amorphous Al2O3 with 7.2 OH per nm², surface Al atom (bonded to 3 O, and to 2 F of the adsorbate; 0.9 Å below the adsorbate-free surface's top heavy atom) beside reacted XeF2 (split into Xe (with no bond to the surface) and 2 × F (on Al)), coverage 0.90 per nm² | HSE06 ΔSCF on r²SCAN+rVV10 geometries (remark: its lab check passed, but had no case like this; one small patch, and a learned potential made the glass; the surface is metastable, as it has a lower form; its calibration, in a metal, may not carry over; other products may be lower) | core-level Al 2p3/2 binding energy (from the vacuum level of the adsorbate-free surface, calibrated to one measured line): 80.31 eV
clean Al(111) surface, surface Al atom (bonded to 6 Al, and to F of the adsorbate; 0.4 Å above the adsorbate-free surface's top heavy atom) beside reacted CF2 (split into CF (on Al) and F (on Al)), θ = 0.91 nm⁻² | r²SCAN ΔSCF on r²SCAN+rVV10 geometries (remark: its lab check passed, but had no case like this; other products may be lower) | core-level Al 2p3/2 binding energy (from the Fermi level, calibrated to one measured line): 72.93 eV | core-level Al 2p3/2 binding-energy shift (relative to the substrate's own line): 0.28 eV | initial-state part of the Al 2p3/2 shift (relative to the substrate's own line): 0.00 eV | final-state (screening) part of the Al 2p3/2 shift (relative to the substrate's own line): 0.28 eV
bare AlN(10-10), surface Al atom (bonded to 3 N, and to O of the adsorbate; level with the adsorbate-free surface's top heavy atom; Al-N 1.80 to 1.90 Å, Al-adsorbate O 1.86 Å) beside reacted acetic acid (split into C2H3O2 (on Al) and H (on N)), coverage 1.08 per nm² | PBEsol ΔSCF on r²SCAN+rVV10 geometries (remark: its lab check passed, but had no case like this; its calibration, in a metal, may not carry over; other products may be lower) | core-level Al 2p3/2 binding energy (from the vacuum level of the adsorbate-free surface, calibrated to one measured line): 77.89 eV
bare NiAl(110) surface, surface Al atom (bonded to 6 Ni and 3 Al, and to O of the adsorbate; 0.2 Å above the adsorbate-free surface's top heavy atom) beside intact adsorbed MoOCl4, θ = 1.08 nm⁻² | RPBE ΔSCF on r²SCAN+rVV10 geometries (remark: its lab check passed, but had no case like this; may be in another magnetic state; its calibration, in a metal, may not carry over; at best metastable, as a reacted form is lower) | core-level Al 2p3/2 binding energy (from the Fermi level, calibrated to one measured line): 72.80 eV
bare RuAl(110) surface, surface Al atom (bonded to 6 Ru and 2 Al, and to F of the adsorbate; 0.1 Å above the adsorbate-free surface's top heavy atom) beside reacted SF6 (split into F3S (on Ru), 2 × F (on Al and Ru) and F (on Al)), θ = 1.00 nm⁻² | PBEsol ΔSCF on r²SCAN+rVV10 geometries (remark: its lab check passed, but had no case like this; its calibration, in a metal, may not carry over; other products may be lower) | core-level Al 2p3/2 binding energy (from the Fermi level, calibrated to one measured line): 72.30 eV
silanol-terminated SiO2 (α-cristobalite, (101) face) with 4.9 single ≡Si–OH sites per nm², Al atom (in C2H6Al; bonded to 2 C, and to 2 O of the surface) of the adsorbed product of the step O-SiMe3* + AlMe3 → O-AlMe2* + SiMe4 (earlier: SiMe3(NMe2) binds at O-H and loses NMe2 as HNMe2), θ = 0.61 nm⁻² | HSE06 ΔSCF on r²SCAN+rVV10 geometries (remark: its lab check passed, but had no case like this; its calibration, in a metal, may not carry over; the product may have lower forms) | core-level Al 2p3/2 binding energy (from the vacuum level of the adsorbate-free surface, calibrated to one measured line): 79.04 eV
bare Si(100) slab with p(2×2) dimer buckling, Al atom (bonded to 3 N, and to Si of the surface) of intact adsorbed Al(NMe2)3, θ = 0.85 nm⁻² | r²SCAN ΔSCF on r²SCAN+rVV10 geometries (remark: its lab check passed, but had no case like this; its calibration, in a metal, may not carry over) | core-level Al 2p3/2 binding energy (from the vacuum level of the adsorbate-free surface, calibrated to one measured line): 79.07 eV
gaseous isopropoxodimethylaluminium (AlMe2(OiPr)), Al atom (bonded to O and 2 C), isolated gas-phase molecule | RPBE ΔSCF on r²SCAN+rVV10 geometries (remark: its lab check passed, but lacked some of these elements; its calibration, in a metal, may not carry over) | core-level Al 2p3/2 binding energy (from the vacuum level, calibrated to one measured line): 79.34 eV